{"formula": "HfTiN2", "sg": "P63/mmc", "xc": "r2SCAN meta-GGA", "Hf–N nearest-neighbor distance [angstrom]": 2.19, "Ti–N nearest-neighbor distance [angstrom]": 2.21}
{"formula": "Ba2CdS2I2", "sg": "I4/mmm", "xc": "r2SCAN+rVV10", "Cd–S nearest-neighbor distance [angstrom]": 2.55, "Ba–S nearest-neighbor distance [angstrom]": 3.24, "Cd–I nearest-neighbor distance [angstrom]": 3.26}